Simulation summary

DFT-r2SCAN predicts that Rh₃Zn (space group Cmmm) has a small-sphere absorption in water over the 400–700 nm range of 12 μm²/μm³ and a small-sphere absorption in water over the 700–1350 nm range of 2.0 μm²/μm³.
DFT-r2SCAN gives Pd4Ag3 (space group I4/mmm) a small-sphere absorption in water over the 400–700 nm range of 21 μm²/μm³ and a small-sphere absorption in water over the 700–1350 nm range of 4.8 μm²/μm³.
DFT-r2SCAN gives CaPt2In2 (space group P21/m) a small-sphere absorption in water over the 400–700 nm range of 22 μm²/μm³ and a small-sphere absorption in water over the 700–1350 nm range of 5.2 μm²/μm³.
DFT-r2SCAN predicts that YPd₂Zn (space group P6₃/mmc) has a small-sphere absorption in water over the 400–700 nm range of 24 μm²/μm³ and a small-sphere absorption in water over the 700–1350 nm range of 5.3 μm²/μm³.
DFT-r2SCAN predicts that MgHf4Rh5 (space group P4/mmm) has a small-sphere absorption in water over the 400–700 nm range of 19 μm²/μm³ and a small-sphere absorption in water over the 700–1350 nm range of 6.4 μm²/μm³.
DFT-r2SCAN gives LaNi₂AsN (space group Cmcm) a small-sphere absorption in water over the 400–700 nm range of 22 μm²/μm³ and a small-sphere absorption in water over the 700–1350 nm range of 8.1 μm²/μm³.
DFT-r2SCAN gives Zr₆C₄As (space group Cmcm) a small-sphere absorption in water over the 400–700 nm range of 14 μm²/μm³ and a small-sphere absorption in water over the 700–1350 nm range of 6.2 μm²/μm³.
DFT-r2SCAN predicts that Zr3Rh4In (space group Pmma) has a small-sphere absorption in water over the 400–700 nm range of 11 μm²/μm³ and a small-sphere absorption in water over the 700–1350 nm range of 6.9 μm²/μm³.
DFT-r2SCAN predicts that Sr₃Cd₈Ge₄ (space group I4/mmm) has a small-sphere absorption in water over the 400–700 nm range of 12 μm²/μm³ and a small-sphere absorption in water over the 700–1350 nm range of 7.0 μm²/μm³.
DFT-r2SCAN gives RhIr2Si2 (space group P-3m1) a small-sphere absorption in water over the 400–700 nm range of 16 μm²/μm³ and a small-sphere absorption in water over the 700–1350 nm range of 7.7 μm²/μm³.
DFT-r2SCAN gives Ba5Rh2Zn5 (space group C2/m) a small-sphere absorption in water over the 400–700 nm range of 25 μm²/μm³ and a small-sphere absorption in water over the 700–1350 nm range of 7.5 μm²/μm³.
DFT-r2SCAN gives Sc₁₀Ge₄N₃ (space group I4/mmm) a small-sphere absorption in water over the 400–700 nm range of 15 μm²/μm³ and a small-sphere absorption in water over the 700–1350 nm range of 8.6 μm²/μm³.
r2SCAN+rVV10 predicts that SbAs₂P (space group R3m) has a small-sphere absorption in water over the 400–700 nm range of 7.3 μm²/μm³ and a small-sphere absorption in water over the 700–1350 nm range of 2.9 μm²/μm³.
DFT-r2SCAN gives Pd₂InBi (space group Pbcm) a small-sphere absorption in water over the 400–700 nm range of 19 μm²/μm³ and a small-sphere absorption in water over the 700–1350 nm range of 3.8 μm²/μm³.
DFT-r2SCAN gives Sc8Ge3PSe4 (space group R-3m) a small-sphere absorption in water over the 400–700 nm range of 16 μm²/μm³ and a small-sphere absorption in water over the 700–1350 nm range of 5.1 μm²/μm³.
DFT-r2SCAN gives 2H-CaGe₂ a small-sphere absorption in water over the 400–700 nm range of 6.2 μm²/μm³ and a small-sphere absorption in water over the 700–1350 nm range of 1.5 μm²/μm³.